Computed values

Calculations on Ba2 Ga1 Sr1 (No. 123) with r²SCAN yield a density of states within about 0.4 eV of the Fermi energy of 0.961 states/eV per atom.

Calculations on Fe2 Ta2 Ti1 V1 (No. 12) with PET-OMat-S (machine-learned potential) yield a mean atomic volume of 14 A^3/atom.

With r²SCAN, we obtain for a neutral Bi vacancy defect (Vac_Bi) in Bi1 Zr1 (No. 198) (periodic cell with 32 atoms) a maximum displacement of a host atom from its unrelaxed position of 0.158 angstrom.

Calculations on a (100)-oriented surface of Pt1 Rh2 Ru1 (No. 139) (7.6 Å thin film) with HSE06 yield an electron work function of 5.3 eV.

Calculations on GaAlBi2 (R3m) with HISS yield a computed VBM–CBM gap of 0.0 eV.

With r2SCAN+rVV10, we obtain for F6 Fe1 Zr1 (No. 225) a largest on-site spin moment of 3.654 μB.

With PBEsol, we obtain for MgAg3Ga3 (R-3) a density of states within about 0.4 eV of the Fermi energy of 0.242 states/eV per atom, a Hill shear modulus of 27.53 GPa, a polycrystalline Young's modulus (Hill) of 72.86 GPa, a single-crystal elastic constant C11 of 93.76 GPa, a single-crystal elastic constant C12 of 37.21 GPa and a single-crystal elastic constant C13 of 49.51 GPa.

With HSE06, we obtain for a B substitutional on Si (B_Si) in barium orthosilicate (Ba₂SiO₄) (No. 11) (1-in-8 replacement) a lattice parameter along the a axis of 5.813 angstrom, a cell parameter along the b axis of 5.730 angstrom, a lattice parameter c of 7.737 angstrom, a mean dopant–neighbour distance over the 4 closest atoms of 1.483 angstrom and an atomic volume change ΔΩ/Ω0 of -1.135 %.